Calculated properties

r2SCAN + Landauer transport predicts that titanium at a Σ5 coincidence-site-lattice symmetric tilt boundary in fcc Cu, (310) plane and [001] tilt axis (substituting for Cu, 1.24 solute atoms per nm²) (remark: this method missed its lab check on pure metals' clean boundaries; what a magnetic solute adds depends strongly on the functional; the functionals differ on the solute's moment; may not be converged) has a spin-up specific resistance of 0.676 fΩ m² and a spin-down resistance-area product of 0.523 fΩ m².
r2SCAN + Landauer transport predicts that Co substituting for Al at the Σ3 (112)[1-10] symmetric tilt grain boundary in L12 Al3Sc (1.22 solute atoms per nm²) (remark: this method missed its lab check on pure metals' clean boundaries; what a magnetic solute adds depends strongly on the functional; the functionals differ on the solute's moment; may not be converged) has a spin-up specific resistance of 4.14 fΩ m² and a spin-down resistance-area product of 4.06 fΩ m².
LDA + Landauer transport predicts that Mn substituting for Ni at the (101) twin boundary in MnP-type NiSi (0.99 solute atoms per nm²) (remark: the same calculation in r2SCAN missed its lab check on pure metals' clean boundaries; a lower structure may exist; the solute hardly binds there; the solute's site lies off the boundary plane; the functionals differ widely on the added resistance; what a magnetic solute adds depends strongly on the functional; may not be converged) has a spin-up specific resistance of 2.76 fΩ m² and a spin-down resistance-area product of 3.37 fΩ m².
r2SCAN + Landauer transport gives the Co-decorated Σ9 [1-10] (221) symmetrical tilt GB in CsCl-type NiAl (Co on Ni sites) (1.35 solute atoms per nm²) (remark: this method missed its lab check on pure metals' clean boundaries; a lower structure may exist; the solute hardly binds there; the solute's site lies off the boundary plane; what a magnetic solute adds depends strongly on the functional; the functionals differ on the solute's moment; may not be converged) a spin-up specific resistance of 2.21 fΩ m² and a spin-down resistance-area product of 2.22 fΩ m².
PBEsol + Landauer transport gives Mn at the Σ13 (510)[001] symmetric tilt grain boundary in bcc Mo (substituting for Mo, 3.95 solute atoms per nm²) (remark: the same calculation in r2SCAN missed its lab check on pure metals' clean boundaries; the functionals differ widely on the added resistance; what a magnetic solute adds depends strongly on the functional; the functionals differ on the solute's moment; may not be converged; its magnetic state is unsure) a spin-up specific resistance of 1.25 fΩ m² and a spin-down resistance-area product of 1.25 fΩ m².
PBEsol + Landauer transport gives Mn at the Σ9 (114)[1-10] symmetric tilt grain boundary in fcc Rh (substituting for Rh, 3.26 solute atoms per nm²) (remark: the same calculation in r2SCAN missed its lab check on pure metals' clean boundaries; what a magnetic solute adds depends strongly on the functional; may not be converged) a spin-up specific resistance of 1.07 fΩ m² and a spin-down resistance-area product of 1.16 fΩ m².